Formula  Symmetry  Theory  Heat of formation [eV per atom]
rhombohedral ScAl$_{4}$AgSe$_{8}$  R3m  DFT-PBEsol  -0.88